otherwise H-passivated Si(110) surface, reaction F* + H* → HF(g) (recombinative desorption) at two top atoms that face each other across a trough (Si-F and Ge-H), in-plane supercell area 1.25 nm² by rev-vdW-DF2//r2SCAN+rVV10 (remark: r2SCAN+rVV10 missed its lab check on barriers; the saddle may be that of another motion) -> E_act 2.54 eV, Ea,rev (from adsorbed products) 0.02 eV, overall kinetic barrier for reaction and desorption (largest cumulative climb between any state and a later one) 2.90 eV